HfSi (Pnma), (001) surface, outer planes as cut: Hf/Si/Si/Hf at depths of 0.0/0.1/1.2/1.3 Å, axes: 6.9 × 3.8 × 5.2 Å by optB88-vdW//rev-vdW-DF2 (remark: not checked against measurements) → surface energy 1.94 J/m2
a free-standing (010) film of 6 cation layers cut from polar orthorhombic (Pca21) ZrO2, polar axis c, with 1 NH3 taken up on each face per 27 Å² cell by HSE06 on r2SCAN+rVV10 geometries (remark: not checked against measurements) → surface energy (mean of both faces, relative to the crystal and free NH3 at 0 K) 0.98 J/m2, energy above the monoclinic bulk (space group P21/c), with NH3 referenced to the free molecule at 0 K 335.0 meV per cation, E_rel of the parent crystal (reference: bulk monoclinic P21/c) 62.7 meV per cation, binding energy per adsorbed NH3 relative to the pristine film (negative for favorable binding) -1.287 eV
unsupported (-111) nanosheet comprising 4 cationic layers of m-Hf0.5Zr0.5O2 (P21/c), Hf and Zr in alternate planes, bare by PBEsol on r2SCAN+rVV10 geometries (remark: not checked against measurements) → surface energy (mean of both faces) 1.13 J/m2, energy with respect to the bulk monoclinic (P21/c) phase 386.3 meV per cation, absolute vacuum-level difference between the two surfaces 0.01 eV
TaSi2 (P6422, No. 181), (10-10) slab, outer planes as cut: Si/Si2/Ta/Si2 at depths of 0.0/0.7/1.3/2.0 Å by rev-vdW-DF2 (remark: not checked against measurements) → surface energy (at mid-range chemical potentials) 2.33 J/m2, surface energy (Si-poor limit) 2.47 J/m2, surface energy (Si-rich limit) 2.19 J/m2
a free-standing (100) film of 6 cation layers cut from non-polar orthorhombic (Pbcn) HfO2, indexed on a 4.9 × 5.7 × 5.2 Å cell, at -1.5% biaxial strain, bare by HSE06 on r2SCAN+rVV10 geometries (remark: not checked against measurements) → surface energy (mean of both faces, relative to the equally strained crystal) 2.08 J/m2, energy relative to the unstrained bulk monoclinic (P21/c) phase 703.1 meV per cation, excess energy of the equally strained parent bulk over the zero-strain bulk monoclinic polymorph (P21/c) 79.8 meV per cation, absolute vacuum-level difference between the two surfaces 0.00 eV
a free-standing (110) film of 3 cation layers cut from α-PbO2-type (Pbcn) TiO2, indexed on a 4.5 × 5.5 × 4.9 Å cell, bare by PBEsol on r2SCAN+rVV10 geometries (remark: not checked against measurements) → surface energy (mean of both faces) 0.98 J/m2, absolute vacuum-level difference between the two surfaces 0.00 eV
free-standing rock-salt (Fm-3m) AlN(100) slab with 8 cation layers, bare by HSE06 on r2SCAN+rVV10 geometries (remark: not checked against measurements) → surface energy (mean of both faces) 1.49 J/m2, energy difference ΔE relative to the bulk P63mc wurtzite polymorph 501.8 meV per cation, energy of the crystal that it was cut from relative to the bulk wurtzite (P63mc) phase 313.3 meV per cation, absolute vacuum-level difference between the two surfaces 0.00 eV
CoSi (P213), (301) surface, outer planes as cut: Si/Si/Co/Co at depths of 0.0/0.1/0.4/0.6 Å by r2SCAN+rVV10//rev-vdW-DF2 (remark: not checked against measurements) → surface energy 2.70 J/m2
Al (Fm-3m), (335) surface, unreconstructed, vicinal to (111) by RPBE on rescaled PBEsol geometries (remark: not checked against measurements) → surface energy 0.86 J/m2 [experiment: Al (fcc, Fm-3m): mean surface energy = 1.1 J/m²]
AlCu (C2/m, No. 12), (110) slab, outer planes as cut: Cu/Cu/Al/Cu at depths of 0.0/0.4/0.6/1.0 Å, axes: 12.1 × 4.1 × 6.9 Å by rev-vdW-DF2 (remark: not checked against measurements) → surface energy (at mid-range chemical potentials) 1.79 J/m2, surface energy (Al-poor limit) 1.77 J/m2, surface energy (Al-rich limit) 1.81 J/m2
free-standing θ-Al2O3(100) slab (C2/m) with 6 cation layers, indexed on a 11.8 × 2.9 × 5.6 Å cell, 2×1 cell, with 2 × (O replaced by NH) on each face per 33 Å² cell by LDA on r2SCAN+rVV10 geometries (remark: not checked against measurements) → surface energy (mean of both faces, relative to the crystal and free NH3 and H2O at 0 K) 1.89 J/m2, energy relative to the bulk α (corundum, R-3c) phase and free NH3 and H2O at 0 K 447.4 meV per cation, energy of the crystal that it was cut from relative to the bulk α (corundum, R-3c) phase 127.8 meV per cation, substitution energy relative to the clean slab, per O replaced by NH, with NH3 as reactant and H2O as by-product (negative if exothermic) 0.989 eV
isolated SnO2(110) slab of 3 cation planes built from the α-PbO2-like Pbcn phase, indexed on a 4.7 × 5.7 × 5.2 Å cell, bare by one-shot HSE06 on r2SCAN+rVV10 orbitals and geometries (remark: not checked against measurements) → surface energy (mean of both faces) 1.39 J/m2, E − E_bulk(rutile, P42/mnm) 621.7 meV per cation, total energy of the uncleaved crystal relative to that of bulk rutile (space group P42/mnm) 59.5 meV per cation